First-principles data

compound	system	method	remark	result
reaction MoH2(EtCp)2* → MoH2(EtCp)* + (EtCp)* on Mo(110) precovered with 9.1 H per nm²	1.75 nm² cell	harmonic transition-state theory on RPBE//rev-vdW-DF2	only an estimate, as no saddle converged; may be too fast, as any rise to the separated fragments isn't counted	log10 of the reaction probability per collision from the gas (300 °C, if the layer doesn't block it) 0.0
RhCl(PF₃)₂(ads) → RhCl(PF₃)(ads) + PF₃(ads) on Zn-covered Rh(111), initial Zn coverage 15.9 atoms nm⁻²	1.57 nm² cell	harmonic transition-state theory on RPBE//rev-vdW-DF2	no saddle was found on the path; may be too fast, as any rise to the separated fragments isn't counted	log10 of the reaction probability per collision from the gas (300 °C) -1.4
RuOF$_{4}$(ads) → RuOF$_{3}$(ads) + F(ads) on Ru(0001) at a Si precoverage of 11.8 nm⁻²	1.02 nm² cell	harmonic transition-state theory on RPBE//rev-vdW-DF2	the layer has a lower arrangement that the search missed; the surface itself rearranges; may be too fast, as any rise to the separated fragments isn't counted; further bonds break past the saddle	log10 of the reaction probability per collision from the gas (300 °C) 0.0
dissociation of adsorbed Al(CH$_{3}$)$_{2}$Cl into Al(CH$_{3}$)$_{2}$* and Cl* on Al-terminated RuAl(100) bearing 2.5 acetylacetonate per nm²	1.61 nm² cell, acac: acetylacetonate	harmonic transition-state theory on RPBE//rev-vdW-DF2	the saddle has no imaginary mode on a rigid slab; any barrier to entering the layer is left out; may be too fast, as any rise to the separated fragments isn't counted	log10 of the reaction probability per collision from the gas (300 °C, if the layer doesn't block it) -13.9